{"compound": "tetragonal Ni2Cu7Zn3", "space_group": "I4/mmm, #139", "method": "DFT-r2SCAN", "absorption cross section per particle volume (C_abs/V) for a small sphere immersed in water, 400 to 700 nm [μm²/μm³]": 23, "absorption cross section per particle volume (C_abs/V) for a small sphere immersed in water, 700 to 1350 nm [μm²/μm³]": 3.4}